## monoclinic zirconium(IV) oxide (P2₁/c), point defect Ru_Zr, charge -1, spin 1/2, about C1 symmetry, nucleus: Zr with 7 O at 2.05 to 2.29 Å, 3.33 Å from the atom with the most spin
HSE06 results
remark: not checked against measurements
CQ(⁹¹Zr): -26.4 MHz
quadrupolar asymmetry parameter ηQ: 0.09